DFT results

hybrid DFT (HSE06) predicts that NbTaMg2Ca2N6 (space group #1) (2/2 superlattice) has an average distance from Ta to its 5 nearest neighbors of 2.048 Å.